Within PET-OMat-S (machine-learned potential), Ti2TaVSi4 (space group Pmmm) is found to have a lowest ω_opt(Γ) (< 0 if imaginary) of -36.80 cm-1. Within GFN1-xTB (tight binding), Ge5Si (space group P3m1) (+2.25% biaxial strain in the (11-20) plane) is found to have a lowest ω_opt(Γ) (< 0 if imaginary) of 50.63 cm-1. Within PBE, Hg4SeTe3 (space group P-43m) (-2.4% uniaxial strain along [111]) is found to have a lowest ω_opt(Γ) (< 0 if imaginary) of 13.92 cm-1. Y2AlBN4 (space group Cm) was studied in PET-OMAD-S (machine-learned potential), where its lowest ω_opt(Γ) (< 0 if imaginary) equals -522.2 cm-1. Zn3SeTe2 (space group Imm2) was studied in Stillinger-Weber (force field), where its lowest ω_opt(Γ) (< 0 if imaginary) equals 76.57 cm-1. Within PBE, C15 CaRh2 (at 10 GPa) is found to have a lowest ω_opt(Γ) (< 0 if imaginary) of 89.21 cm-1. Within MACE-MPA-0 (machine-learned potential), CaTi2SnO6 (space group Fm-3m) is found to have a lowest ω_opt(Γ) (< 0 if imaginary) of -182.2 cm-1. CaZn2P2 (space group P-3m1) (+1.5% biaxial strain in the (11-20) plane, other dimensions held) was studied in PBEsol, where its lowest ω_opt(Γ) (< 0 if imaginary) equals 86.19 cm-1.